HSE06 predicts that the point defect Gd_Mg in ordered Mg0.25Zn0.75Se (P-43m) (ordered alloy, chemical potentials referenced to the elemental phases) (remark: the guest's 4f shell is frozen; not checked against measurements) has a formation energy ΔEf with the Fermi level at the center of the bandgap of -0.82 eV, a favored charge state for the Fermi level at the gap center of 1 e and a defect formation energy of the +1 charge state for EF at the valence band edge of -2.14 eV. r²SCAN with HSE06 band edges predicts that the point defect Ar_i in B4C (Cm) (Δμi = 0 for all elements, relative to the elemental phases) (remark: a lower state may be missing; the guest may have taken a host atom's site; not checked against measurements) has a formation energy ΔEf with the Fermi level at the center of the bandgap of 11.77 eV and a favored charge state for the Fermi level at the gap center of 0.00 e.